La2YF3At6 in #8
functional: HSE06+D3(BJ)
volume: 30.1 Å³/atom

RbCs4F5 in #12
functional: r²SCAN0
volume: 25.9 Å³/atom